Calculated properties

r²SCAN+rVV10 gives the reconstructed clean β-Si₃N₄(0001) surface after adsorption of 4.0 H/nm² (surface area of 1.50 nm² per cell) (remark: from a provisional projection) a mean H-N ICOHP (added H bonded to 1 N) of -8.66 eV and a mean H-N bond order ICOBI (added H bonded to 1 N) of 0.86.